Computed values

monoclinic Ca₆Al₂C (C2/m) was studied in DFT (PBEsol), where its C-site bond length averaged over the 6 nearest neighbours equals 2.399 Å.